{"compound": "wurtzite CdS", "space_group": "P6₃mc", "system": "Si interstitial (Siᵢ)", "method": "DD-RSH-CAM", "remark": "a further charge may be stable; a lower state may be missing; the guest may have taken a host atom's site; this method missed its lab check", "highest stable charge [e]": 4}
{"compound": "GaAl₇N₈", "space_group": "Cm", "system": "La-for-Al substitution (La_Al), atomically ordered alloy, substitution at the 2a Wyckoff site, 4 neighbouring N atoms, average site–N distance 1.90 Å", "method": "DD-RSH-CAM", "highest stable charge [e]": 2, "lowest stable charge [e]": 0.00}
{"compound": "2H-MoS2", "space_group": "P63/mmc", "system": "interstitial F", "method": "HSE06", "remark": "a lower state may be missing; this method missed its lab check", "highest stable charge [e]": 1, "lowest stable charge [e]": -1}
{"compound": "GeSi₃", "space_group": "P4̄m2", "system": "Cd-for-Si substitution (Cd_Si), ordered alloy, host site 2g (neighbors: 2 × Si, 2 × Ge, ⟨d⟩ = 2.38 Å)", "method": "r2SCAN with HSE06 band edges", "remark": "a further charge may be stable; this method missed its lab check", "highest stable charge [e]": 0.00}
{"compound": "rutile TiO₂", "space_group": "P4₂/mnm", "system": "Mg interstitial (Mgᵢ)", "method": "DD-RSH-CAM", "remark": "a lower state may be missing; a further charge may be stable; this method missed its lab check", "highest stable charge [e]": 2, "lowest stable charge [e]": 0.00}
{"compound": "Te-site Cr in free-standing 2H-MoTe₂ single layer", "method": "HSE06", "highest stable charge [e]": 1, "lowest stable charge [e]": -1}
{"compound": "diamond (C)", "system": "Ag interstitial (Agᵢ)", "method": "r2SCAN with HSE06 band edges", "remark": "a lower state may be missing; a further charge may be stable", "highest stable charge [e]": 1, "lowest stable charge [e]": -1}
{"compound": "InAl₇N₈", "space_group": "Cm", "system": "Bi-for-In substitution (Bi_In), chemically ordered alloy", "method": "r2SCAN with HSE06 band edges", "highest stable charge [e]": 2, "lowest stable charge [e]": 0.00}